Computed values

Calculations on Hf2ZrS2Se4 [P-3m1] with optB88-vdW yield a bulk modulus K of 37 GPa.
With PBEsol, we obtain for Sr2Pt2Sn [Immm] a bulk modulus K of 77 GPa.
With PET-OMat-S (machine-learned potential), we obtain for SnAuZr3Hf3 [R3] a bulk modulus K of 113 GPa.
Calculations on Zn2Pd3Nb [P4/mmm] with MACE-MPA-0 (machine-learned potential) yield a bulk modulus K of 152 GPa.